Computed values

## orthorhombic FeNi12Rh5 in Cmmm
DFT-r2SCAN results
calculated band gap E_g: 0.0 eV